formula & symmetry & method & scandium 3d density of states at the Fermi energy per eV per scandium atom & manganese 3d density of states at the Fermi energy per eV per manganese atom & phosphorus 3p density of states at the Fermi energy per eV per phosphorus atom \\
\hline
monoclinic ScMn$_3$P$_2$ & #12 & DFT-r2SCAN & 0.42 & 0.53 & 0.099 \\